Calculated properties

Q: What does r2SCAN+rVV10 give for the reaction O-Hf(MeCp)2(OMe)* + H2O → O-Hf(MeCp)(OH)(OMe)* + MeCpH (co-reactant's ligand exchange; following O-H* + Hf(MeCp)2Me(OMe) → O-Hf(MeCp)2(OMe)* + CH4; the grafted Hf is bonded to one O of the surface) on silanol-terminated SiO2(101) in the α-cristobalite structure, αOH = 4.9 OH/nm² (single silanols only) (1.63 nm² cell) (remark: not checked against measurements)?
A: The ΔE_ads before reaction (negative if bound) is -0.76 eV, the reaction energy from separated reactants to separated products is 0.35 eV, the reaction energy from separated reactants to separated products, best site found is -0.07 eV, the ΔE_rxn from the separated reactants to the adsorbed products, prior to desorption is -0.34 eV and the E_des of the gaseous product is 0.68 eV.

Task: estimate the DFT (PBEsol) result for W at the Σ9 (221)[1-10] symmetric tilt grain boundary in bcc Mo (one solute atom per 0.89 nm²) (remark: only its sign in r2SCAN was checked against measurements).
Answer: effect of solute on work of separation, per solute atom, Rice-Wang (positive = cohesion-enhancing, negative = embrittling), ground-state solute site on either fracture surface 0.01 eV

Q: What does r2SCAN+rVV10 give for the reaction N-H* + IiPr → N* and (IiPr·H)* (IiPr = 1,3-diisopropylimidazol-2-ylidene) on amorphous Si3N4 with 4.3 NH2 and 4.3 NH per 100 Å² of surface (2.33 nm² cell) (remark: this method missed its lab check on barriers; its edge-sharing tetrahedra may be unusually reactive; one patch of a glass that a learned potential made; the slab has a lower form)?
A: The activation barrier relative to the adsorbed state is 0.46 eV and the ETS relative to the separated reactants is -0.63 eV.

Task: estimate the r2SCAN+SOC + Boltzmann transport with a constant mean free path result for YNiGe (Pnma) (r2SCAN structure, axes b < a < c) (remark: the same calculation in r2SCAN missed its lab check).
Answer: normal Hall coefficient at 295 K (low field along a, negative for n-type conduction) 4.41 ×10⁻¹⁰ m³/C, low-field Hall coefficient R0 for H ∥ b at T = 295 K 0.012 ×10⁻¹⁰ m³/C, initial slope dρ_H/dB of the ordinary Hall resistivity at 295 K for B ∥ c (negative if electron-like) 2.98 ×10⁻¹⁰ m³/C and ordinary Hall coefficient R0 in the weak-field limit at 295 K, averaged over directions (negative for electron-like carriers) 2.47 ×10⁻¹⁰ m³/C

Task: estimate the r2SCAN ΔSCF on r2SCAN+rVV10 geometries result for an N atom (bonded to N and C, and to 2 Ru of the surface) of intact adsorbed benzotriazole on bare Ru(0001) (coverage 0.99 per nm²) (remark: its lab check passed, but had no case like this).
Answer: EB(N 1s) (EF = 0, calibrated to one experimental line) 398.86 eV

Task: estimate the transition-state theory on r2SCAN-D4//PBE0-D3(BJ) result for the gas-phase reaction ZnEt2 + NH3 → ZnEt(NH2) + C2H6 (remark: not checked against measurements; the barrier from the reactants' complex may be much higher).
Answer: lg(k′/s⁻¹) at 200 °C and 100 Pa coreactant partial pressure, pseudo-first-order -7.6, lg(k′/s⁻¹) at 300 °C and 100 Pa coreactant partial pressure, pseudo-first-order -5.8 and lg(k′/s⁻¹) at 400 °C and 100 Pa coreactant partial pressure, pseudo-first-order -4.5

Q: What does scalar-relativistic MP2 give for a pair of neutral Zr and La atoms in vacuum (lowest electronic state found, head-on collision, by centre-of-mass energy) (remark: not checked against measurements)?
A: The closest-approach distance at 30 eV is 1.517 Å, the closest-approach distance at 100 eV is 1.239 Å, the closest-approach distance at 300 eV is 0.970 Å, the closest-approach distance at 1000 eV is 0.708 Å and the closest-approach distance at 3000 eV is 0.508 Å.

Q: What does BEEF-vdW on rescaled rev-vdW-DF2 geometries give for one F atom filling a single Si vacancy 0.7 Å beneath the Si/Ti-terminated (210) facet of TiSi (axes b < c < a, F relaxes off the site) (remark: the same calculation in rev-vdW-DF2 missed its lab check on pure metals)?
A: The E_sub (F from HF(g) − ½H2(g), Si to Si(s)) is 0.44 eV and the energy change on moving the impurity to this site from an equivalent site 5.0 Å below the surface is -1.12 eV.

Q: What does DFT (PBEsol) give for layered hexagonal (held flat) ZnO with Be on 8.33% of the cation sites (stress-free, one quasi-random Zn44Be4O48 cell) (remark: the same calculation in HSE06 missed its lab check)?
A: The calculated energy band gap (counting any defect levels) is 1.15 eV.

Q: What does rev-vdW-DF2 give for an ordered monolayer of the phosphonic acid C10H6F17O3P (R-PO(OH)2 → RPO3H* + H*, R = 1H,1H,2H,2H-perfluorodecyl, H* on a surface anion) on bare (001) surface of the monoclinic polymorph of HfO2 (1.9 molecules per nm², 1 per cell) (remark: not checked against measurements; protons moved, so the layer isn't quite the equation's product; includes a rearrangement of the surface; the reference surface relaxed to a lower form)?
A: The energy change per molecule on reaction of the gas with the uncoated surface (negative if energy is released) is -4.81 eV and the grafting energy per unit area from the vapour onto the ungrafted surface (negative = favourable) is -9.1 eV/nm².

Q: What does optB88-vdW//rev-vdW-DF2 give for O-covered TaSi2(10-12) surface with Si termination (atomic O adlayer) (1.53 nm² cell) (remark: not checked against measurements; the surface itself rearranges; may be far too high, as forms that rebuild the surface were set aside)?
A: The integral formation energy per adsorbate at 19.6 nm⁻², referred to gaseous O2 is -3.81 eV.

Task: estimate the r2SCAN+rVV10 result for Zr-doped Pca21 HfO2, 25% of cation sites, with (100)-layered dopants occupying adjacent cation planes in sequence (stress-free, Hf24Zr8O64 cell, single domain, axis 1 the long one and 3 along the polarization as counted from fluorite) (remark: not checked against measurements).
Answer: piezoelectric constant e33 -1.46 C m⁻², piezoelectric constant e31 -1.58 C m⁻², piezoelectric constant e32 -1.56 C m⁻², piezoelectric constant e15 -0.24 C m⁻² and piezoelectric constant e24 0.66 C m⁻²

Q: What does B2GP-PLYP-D3(BJ)//ωB97X-D3(BJ) give for the gas-phase ion-pair formation e⁻ + ZrCl3(OPh) → ZrCl3⁺ + OPh⁻ + e⁻ (remark: not checked against measurements)?
A: The thermodynamic energy threshold E_thr at 0 K is 9.96 eV.

Q: What does r2SCAN-D4//ωB97X-D3(BJ) give for gaseous AlMe2(OSiMe3) (name: dimethyl(trimethylsiloxo)aluminium) (remark: not checked against measurements; the ion is at best metastable)?
A: The EA_ad is 0.16 eV and the first VDE of the corresponding monoanion is 1.02 eV.

Task: estimate the LAK result for Ba3Sn5 (Cmcm, #63) (r2SCAN structure, axes b < a < c).
Answer: ρλ along the a axis at constant λ 50.5 ×10⁻¹⁶ Ω m², (ρ₀λ)_b, constant mean free path 38.4 ×10⁻¹⁶ Ω m², resistivity–mean free path product for transport along c, constant-λ approximation 35.7 ×10⁻¹⁶ Ω m² and ρλ (constant λ, from direction-averaged σ) 40.6 ×10⁻¹⁶ Ω m²

Q: What does B3LYP-D4/C-PCM give for the first transition state in the aqueous cleavage of the Hf-N bond of Hf(OH)3-NHHf(OH)3 (a cluster model of the oxidised surface of a nitride of Hf) by HF2⁻ (3 further explicit waters, etchant at 1 mol/L, a path on which the metal first binds the new group; at this point: Hf-F forms)?
A: The r(Hf–N_leaving) is 2.248 Å, the abs(ν_imag) is 112 cm^-1, the r(Hf–F, forming) is 3.026 Å and the bond angle between the attacking and departing groups is 84 degrees.